{"compound": "Σ19 (331)[1-10] symmetric tilt grain boundary in diamond-cubic C", "method": "r²SCAN", "remark": "not checked against measurements", "reversible work of separation into plain, relaxed crystal faces [J m-2]": 7.91, "bulk cleavage energy on the grain boundary planes [J m-2]": 9.74}
{"compound": "the (31-44) twin boundary in WC-type WC", "method": "r²SCAN", "remark": "not checked against measurements", "reversible work of separation into plain, relaxed crystal faces [J m-2]": 4.49, "bulk cleavage energy on the grain boundary planes [J m-2]": 8.45}
{"compound": "Σ59 [1-10](553) STGB in FCC Ag", "method": "r²SCAN", "remark": "not checked against measurements", "reversible work of separation into plain, relaxed crystal faces [J m-2]": 1.53, "bulk cleavage energy on the grain boundary planes [J m-2]": 2.00}
{"compound": "Σ59 (3 3 10)[1-10] symmetric tilt grain boundary in bcc Ta", "method": "r²SCAN", "remark": "not checked against measurements; may depend on the cell's size", "reversible work of separation into plain, relaxed crystal faces [J m-2]": 4.49}
{"compound": "Σ3 [1-10] (441)/(225) asymmetrical tilt grain boundary in bcc tungsten", "method": "r²SCAN", "remark": "not checked against measurements", "reversible work of separation into plain, relaxed crystal faces [J m-2]": 5.31, "bulk cleavage energy on the grain boundary planes [J m-2]": 7.69}
{"compound": "the Σ77 (645)[11-2] symmetric tilt grain boundary in fcc Al", "method": "r²SCAN", "remark": "not checked against measurements", "reversible work of separation into plain, relaxed crystal faces [J m-2]": 1.45, "bulk cleavage energy on the grain boundary planes [J m-2]": 2.03}
{"compound": "Σ17 (410)[001] symmetric tilt boundary of a rock-salt ZrN bicrystal", "method": "r²SCAN", "remark": "not checked against measurements", "reversible work of separation into plain, relaxed crystal faces [J m-2]": 1.68, "bulk cleavage energy on the grain boundary planes [J m-2]": 3.93}
{"compound": "the (11-23) twin boundary in WC-type TaN", "method": "r²SCAN", "remark": "not checked against measurements", "reversible work of separation into plain, relaxed crystal faces [J m-2]": 3.88, "bulk cleavage energy on the grain boundary planes [J m-2]": 6.72}
{"compound": "(22-49)/(22-49) symmetric tilt interface with common [1-100] axis between two grains of hcp Ru", "method": "r²SCAN", "remark": "not checked against measurements", "reversible work of separation into plain, relaxed crystal faces [J m-2]": 4.76, "bulk cleavage energy on the grain boundary planes [J m-2]": 6.97}
{"compound": "Σ13 (320)[001] symmetric tilt grain boundary in β-Sn", "method": "r²SCAN", "remark": "not checked against measurements; r2SCAN puts another bulk phase lower; may depend on the cell's size", "reversible work of separation into plain, relaxed crystal faces [J m-2]": 0.75}
{"compound": "Σ9 (110) twist grain boundary in bcc Nb", "method": "r²SCAN", "remark": "not checked against measurements", "reversible work of separation into plain, relaxed crystal faces [J m-2]": 3.89, "bulk cleavage energy on the grain boundary planes [J m-2]": 4.45}
{"compound": "Σ3 (111)[1-10] symmetric tilt grain boundary in rock-salt TiC", "method": "r²SCAN", "remark": "not checked against measurements", "reversible work of separation into plain, relaxed crystal faces [J m-2]": 10.64, "bulk cleavage energy on the grain boundary planes [J m-2]": 11.65}